Compound; Space group; Functional; Calculated energy band gap [eV]
In2TeSe2; I41md; HSE06; 2.20